DFT results

| Formula | Symmetry | Case | Functional | d_NN(Ag–Te) at q = -2 [Å] | Displacement of Ag from the lattice site in charge state -2 [Å] |
|---|---|---|---|---|---|
| monoclinic BiSbTe3 | P2/m | Ag_Sb defect, an ordered alloy | DD-RSH-CAM | 2.78 | 0.98 |